DFT results

formula, space group, case, functional, remark, formation energy relative to that of off-center Cl on Zr's site [eV]
ZrSi2, "Cmcm, orthorhombic", Cl on Si's site near Si on Zr's site, r2SCAN, not checked against measurements, -0.31